Simulation summary

crystal & case & theory & remark & atoms-in-molecules (AIM) charge on the Hf undergoing attack [e] & net Bader charge on the departing O [e] & net Bader charge on the reacting molecule's N [e] & transferred-H Bader charge [e] \\
\hline
amorphous-phase Hf$_{2}$Si$_{2}$O$_{5}$N$_{2}$ & reaction Hf-O + NH3 → Hf-NH2 + H-O of one molecule with one Hf-O bond, at one 2.33 Å bond picked as typical, with the attacked Hf bonded to 5 O and 2 N, and the leaving O to 1 Si and 2 Hf at angles of 87° and 108° to the bond, at the transition state & r²SCAN+rVV10 & a learned potential made the glass; other bonds change too; the attacked bond doesn't fully break & 2.56 & -1.48 & -1.47 & 0.61 \\